| crystal | space group | system | method | remark | result |
|---|---|---|---|---|---|
| tetragonal Nb₂HfTe₂ | I4/mmm | - | r2SCAN+rVV10 | - | lattice strain on going from bulk to free-standing monolayer 0.0 %; interlayer d-spacing of the bulk 9.16 angstrom; distance of closest approach between atoms of different layers 4.00 angstrom |
| tetragonal GdB₂C₂ | P4/mbm | - | r²SCAN | - | net magnetic moment μ 0.00 μ_B/atom |
| orthorhombic MgCaB₁₄ | Imma | Si substituting for B (Si(B)), site 8h at 0 0.14 0.38, in the growth that favours it most | r2SCAN with HSE06 band edges | - | defect formation enthalpy with the Fermi energy at midgap 2.07 eV |
| rhombohedral ordered PbZr₀.₅Ti₀.₅O₃ | R3m | P substituting for Ti (P(Ti)) | DD-RSH-CAM | - | zero-phonon line (ZPL) for hole capture at q = 0 2.91 eV; lattice relaxation energy for hole capture by the 0 charge state 0.86 eV; mean phonon energy E_ph for capture of a hole by the 0 charge state 78 meV; classical barrier for nonradiative hole capture in charge state 0 1.22 eV; luminescence band maximum for radiative capture of a hole by the defect with charge 0 2.05 eV; free-to-bound emission linewidth at 300 K (hole capture in charge state 0) 0.64 eV |
| alpha-aluminium oxide | - | vacancy–Cl complex (V(Al)–Cl(O)) | HSE | Cl_O–v_Al can rearrange into a lower defect; shallow levels aren't counted | lowest stable q -2 e |
| tetragonal PdSrSi₃ | I4mm | (100) face, outermost layer PdSrSi3, subsurface PdSrSi3 | r²SCAN | - | isotropic surface stress f (tensile positive) 1.3 N/m |
| W2FeB2 | P4/mbm | (110) surface, ending in B over W2B2 | r²SCAN | - | WF 5.05 eV |
| orthorhombic Cd₃TeS₂ | Fdd2 | Te vacancy (V(Te)), in the growth that favours it most | r2SCAN+rVV10 with HSE06 band edges | further charges may be stable | formation energy at the VBM for charge state +2 -0.32 eV; formation energy at the VBM for charge state 0 1.40 eV |
| orthoenstatite-type magnesium metagermanate | - | self-trapped hole (STH) | r²SCAN | - | energy gain upon self-trapping 0.96 eV; energy level above the valence band maximum 2.26 eV; lattice deformation energy 1.30 eV; hopping barrier 0.42 eV |
| calcium metagermanate wollastonite | P1̄ | interstitial Ca (Caᵢ), in the growth that favours it most | r2SCAN with HSE06 band edges | further charges may be stable | formation energy at the VBM for charge state +2 -4.42 eV; formation energy at the VBM for charge state 0 3.04 eV |
| alpha-quartz silicon(IV) oxide | - | Ga–Al complex (Ga(Si)–Al(Si)) | HSE | - | pair binding energy (> 0 is attractive) for E_F = E_v + E_g/2 -1.30 eV; pair binding energy (> 0 is attractive) for n-type limit, E_F = E_c -1.30 eV; pair binding energy (> 0 is attractive) for neutral pair from neutral constituents 0.59 eV |
| Ba4O3 | P-43m | C on O's site | r2SCAN+rVV10 with HSE06 band edges | - | unpaired electron count at charge 0 2; unpaired electron count at charge -1 1; unpaired electron count at charge -2 0.00 |
| tetragonal BiGaPd₂Zr₂ | I4̄2d | (001) face, outermost layer a half layer of Pd, subsurface Zr | r²SCAN | - | change in distance of the outermost Pd atoms from the slab midplane on relaxation -0.34 angstrom |
| β-anhydrous magnesium sulfate | - | (110) face, outermost layer O, subsurface O, from the bulk band edges | HSE | - | EA 1.71 eV |
| monoclinic Cs₂RbCoC₆N₆ | P2₁/c | (101̄) face, outermost layer N (out of CN₂), subsurface CN (out of CN₂) and N | r²SCAN | - | position of filled surface states above the valence band edge 0.47 eV; isotropic surface stress f (tensile positive) -0.2 N/m |
| spinel Cr₄FeCuS₈ | - | (331) face, outermost layer Cr (out of 3 Cr), subsurface a half layer of S, Cu, a half layer of S and 2 S and, on the other side, outermost layer a half layer of S, subsurface Cr, Fe, a half layer of S, 2 S, 2 Cr (out of 3 Cr) and 2 S | r²SCAN | - | mean surface energy γ 0.98 J m⁻²; mean direction-averaged surface stress (tensile positive) 0.0 N/m |